Computed values

We ran r²SCAN+rVV10 on isopropanol adsorbed on amorphous HfO2 surface with an OH density of 6.7 nm⁻² (1.19 nm² of surface per supercell) (remark: one patch of a glass that a learned potential made) and found that its closest O···Hf contact, O of the molecule to Hf of the surface is 2.39 angstrom, its closest H···O contact, H of the molecule to O of the surface is 2.10 angstrom and its net Bader charge of the adsorbed molecule is 0.01 e. When antimony substituting for carbon (Sb_{C}) in 4H-silicon carbide (P63mc, no. 186) (4H, hexagonal carbon site, neutral defect with 1 unpaired electron) is calculated with r2SCAN meta-GGA, the Sb off-centering distance d_off is 0.11 angstrom.